Formula  Symmetry  Functional  Result
Be2F6NaTl  C2/c, #15  r2SCAN  average electron effective mass 0.82 m_e
B3Co10W  Fm-3m, #225  r2SCAN  EFG tensor eigenvalue Vzz for W 0.00 ×10²¹ V/m²; EFG tensor eigenvalue Vzz for B 0.19 ×10²¹ V/m²; B quadrupolar asymmetry parameter ηQ 0.00; B NQCC (absolute value) 0.184 MHz; frequency of the uppermost B NQR line 0.092 MHz